DFT results

We ran r2SCAN meta-GGA on the (201) surface of Cr3B2 (P4/mbm) (ending in B over Cr) and found that its surface formation energy is 2.97 J m⁻². We ran r2SCAN meta-GGA on the (111) surface of TcAl6 (No. 63) (top layer Al, then Al and 2 Al) and found that its surface formation energy is 1.34 J m⁻². We ran r2SCAN+rVV10 on the (001) surface of TiSnS3 (No. 62) (top layer S, then Sn) and found that its surface formation energy is 0.27 J m⁻². We ran r2SCAN+rVV10 on the (001) surface of Rb2AgNbS4 (No. 70) (top layer Rb, then 2 S) and found that its surface formation energy is 0.20 J m⁻². When the (100) surface of SmTe2 (P4/nmm) (ending in half a plane of SmTe2 over SmTe2) is calculated with r2SCAN+rVV10, the surface formation energy is 0.71 J m⁻². When the (01-12) surface of GeVO2 (No. 166) (top layer O, then GeV) is calculated with r2SCAN meta-GGA, the surface formation energy is 0.93 J m⁻². When the (10-14) surface of La2MgRuO6 (No. 148) (top layer 2 O, then La2MgRuO2) is calculated with r2SCAN meta-GGA, the surface formation energy is 1.31 J m⁻². When the (001) surface of Ag4OF2 (No. 12) (top layer a half-occupied layer of O, then Ag) is calculated with r2SCAN meta-GGA, the surface formation energy is 0.59 J m⁻². When the (110) surface of strontium triarsenide (No. 12) (top layer As, then Sr) is calculated with r2SCAN+rVV10, the surface formation energy is 0.86 J m⁻². When the (110) surface of SrNi2B2 (No. 63) (top layer SrNi2, then 2 B) is calculated with r2SCAN meta-GGA, the surface formation energy is 1.87 J m⁻². We ran r2SCAN meta-GGA on the (110) surface of sinhalite (MgAlBO4) (top layer BO, then 2 O and O) and found that its surface formation energy is 1.56 J m⁻². We ran r2SCAN meta-GGA on the (100) surface of La4Mg7Ge6 (No. 12) (top layer La, then Mg) and found that its surface formation energy is 0.89 J m⁻². We ran r2SCAN meta-GGA on the (0001) surface of BaPt2O6 (No. 162) (top layer a half-occupied layer of Ba, then 3 O) and found that its surface formation energy is 0.77 J m⁻². We ran r2SCAN meta-GGA on the (110) surface of xenotime holmium phosphate (top layer 2 O, then HoP) and found that its surface formation energy is 1.12 J m⁻². When the (100) surface of La2MgPd2 (No. 127) (top layer a half-occupied layer of Mg, then Pd) is calculated with r2SCAN meta-GGA, the surface formation energy is 0.96 J m⁻². We ran r2SCAN+rVV10 on the (100) surface of thulium nitrate (No. 14) (top layer O, then O and N) and found that its surface formation energy is 0.13 J m⁻².